Calculated properties

Within ωB97M(2) with measured sublimation enthalpies, the reaction MoH2(EtCp)2(g) + 2 NH3(g) → Mo(s) + 6 C2H4(g) + 2 HCN(g) (remark: the same calculation in ωB97M-V missed its lab check) is found to have a reaction enthalpy at 298 K of 5.88 eV.
Within CCSD(T) with measured sublimation enthalpies, the reaction Ru(tmm)(CO)3(g) + 11/2 O2(g) → Ru(s) + 7 CO2(g) + 3 H2(g) (tmm: trimethylenemethane) is found to have a reaction enthalpy at 298 K of -24.48 eV.
the reaction Ir(MeCp)(cod)(g) + 9/2 CH3OH(g) → Ir(s) + 7 C2H4(g) + 9/2 HCHO(g) (cod: 1,5-cyclooctadiene) was studied in ωB97M(2) with measured sublimation enthalpies (remark: the same calculation in ωB97M-V missed its lab check), where its reaction enthalpy at 298 K equals 7.31 eV.